First-principles data

When MgAl2Se4 in Ima2, orthorhombic (ordered Ima2 structure) is calculated with GGA-PBEsol, the energy relative to the ordered P-42m structure is 27.42 meV/atom.